First-principles data

formula; symmetry; system; functional; remark; result; lab value
PtAg; P-3m1, trigonal; -; r2SCAN+SOC; -; theoretical band gap 0.00 eV; -
LiPbSb; F-43m, cubic; -; r2SCAN+D3(BJ); -; volume 31.1 Å³/atom; -
MgIn₂ZnF₆; Fm-3m, cubic; -; GAM; -; volume 14.8 Å³/atom; -
Sn₂Si₃Se₆; C2, monoclinic; -; PET-MAD-S 1.6 (machine-learned potential); -; volume 24.3 Å³/atom; -
LiFeZr₂O₆; R3, rhombohedral; -; r²SCAN; -; "highest zone-centre vibration of the computed cell 699.3 cm⁻¹; largest spin moment on one atom 4.063 μB"; -
Rh₇Ga; Fm-3m, cubic; -; GGA-PBEsol; -; "longitudinal speed of sound in a polycrystal 6.163 km/s; transverse speed of sound in a polycrystal 3.402 km/s; elastic Debye temperature 473.8 K"; -
ZnSnBi2; I-42d; -; PET-OMat-S (machine-learned potential); without LO-TO splitting; highest zone-center phonon frequency 160 cm-1; -
Mo; Im-3m; -; PBEsol+DMFT; -; "largest lasting moment of a d shell in the paramagnet 0.071 μB; largest instantaneous moment of a d shell 1.748 μB; mass enhancement of the quasiparticles 1.102"; -
fluorite-type platinum dialuminide; Fm-3m, cubic; -; r²SCAN; -; "lattice constant a 5.905 Å; density 8.036 g/cm³; mean distance to the nearest neighbour 2.557 Å; shortest distance from Pt to its first shell of neighbours 2.557 Å; longest distance from Pt to its first shell of neighbours 2.557 Å"; a = 5.922 Å (cubic), density = 7.963 g/cm³ (X-ray)
Cs₂ZnCl₂Br₂; I4/mmm, tetragonal; -; PET-OMAD-S (machine-learned potential); -; "elastic constant C44 3.50 GPa; Poisson's ratio (Hill average) 0.311; longitudinal speed of sound in a polycrystal 2.537 km/s; transverse speed of sound in a polycrystal 1.328 km/s; elastic Debye temperature 139.3 K"; -
RbKSb₂S₄; C2, monoclinic; +1.6% isotropic strain within the (001) plane; HSE; -; theoretical band gap 2.50 eV; -
Ca₃SnTe₄; Pm-3m, cubic; -; GGA-PBEsol; -; bulk modulus 42 GPa; -